First-principles data

1. Ti$_{4}$GaC$_{2}$S in P$\bar{6}$m2: r2SCAN formation energy from the elements -1.13 eV per atom
2. LaPtAlGe$_{2}$ in I4mm: r2SCAN electronic DOS at the Fermi energy 0.38 per eV per atom